Calculated properties

r²SCAN on r²SCAN+rVV10 geometries predicts that a surface As atom (bonded to 3 Ga, and to Zr of the adsorbate; 0.2 Å below the adsorbate-free surface's top heavy atom) beside intact adsorbed Zr(NMe2)4 on bare GaAs(110) (coverage 0.74 per nm²) has an As Bader charge (ground state) of -0.91 e and an atoms-in-molecules (AIM) charge on As with the core vacancy present and its charge counted of -0.88 e.
r²SCAN on r²SCAN+rVV10 geometries gives a surface As atom (bonded to H, 2 Ga and In; 0.6 Å below the adsorbate-free surface's top heavy atom) beside reacted HCl (split into Cl (on In) and H (on As)) on clean In0.5Ga0.5As(110) surface (0.69 nm⁻² coverage) (remark: the alloy is an ordered stand-in; other products may be lower) an As Bader charge (ground state) of -0.32 e and an atoms-in-molecules (AIM) charge on As with the core vacancy present and its charge counted of -0.42 e.
r2SCAN gives the vacancy–H complex (V_{As}–H_{i}) in AlAs (charge -2, atom: As with 4 Al at 2.44 to 2.91 Å, 2.2 Å from the defect) a net Bader charge on As in the ground state of -1.86 e and a change in As Bader charge relative to the perfect crystal of 0.13 e.